DFT-PBEsol gives Cd6S3SeTe2 in P3m1 (-0.75% uniaxial strain along [11-20]) a mean transverse strain of 0.283 %.

DFT-PBEsol gives rutile HfO2 (+3% uniaxial strain along [110]) a mean transverse strain of -0.368 %.

DFT-PBEsol predicts that MnCoPd3Ni3 in P-4m2 (-2% uniaxial strain along [001]) has a mean transverse strain of 0.786 %.

DFT-PBEsol predicts that GaAl3O6 in R-3 (-3% uniaxial strain along [0001]) has a mean transverse strain of 0.480 %.

PBE+D3(BJ) predicts that WMoS4 in R3m (+0.75% uniaxial strain along [1-100]) has a mean transverse strain of -0.158 %.

DFT-PBE predicts that YSc2AlN4 in I4/mmm (-1.2% uniaxial strain along [001]) has a mean transverse strain of 0.362 %.

DFT-PBEsol gives Mg2TiGeO6 in R3 (+1.6% uniaxial strain along [0001]) a mean transverse strain of -0.303 %.

DFT-PBE gives SrScCu10 in P6/mmm (+3% uniaxial strain along [0001]) a mean transverse strain of -0.863 %.

DFT (LDA) predicts that TaNiAl2 in I-4m2 (+1% uniaxial strain along [110]) (remark: doubtful) has a mean transverse strain of -0.263 %.

DFT-PBEsol gives rhombohedral BaTiO3 in R3m (-3% uniaxial strain along [0001]) a mean transverse strain of 0.450 %.

DFT-PBEsol predicts that WC-type VN in P-6m2 (+1% uniaxial strain along [1-100]) has a mean transverse strain of -0.194 %.

DFT-PBEsol gives Zr10CrSb5 in I422 (-1% uniaxial strain along [110]) a mean transverse strain of 0.268 %.

DFT-PBE gives TiFeCoPt in P4mm (+3% uniaxial strain along [110]) a mean transverse strain of -0.651 %.

DFT-PBEsol predicts that TaNb2C3 in R32 (+3% uniaxial strain along [0001]) has a mean transverse strain of -0.553 %.

DFT-PBEsol gives GeSiO4 in P-421m (+0.5% uniaxial strain along [001]) a mean transverse strain of -0.165 %.

DFT-PBEsol gives rutile GeO2 in P42/mnm (+1% uniaxial strain along [001]) a mean transverse strain of -0.357 %.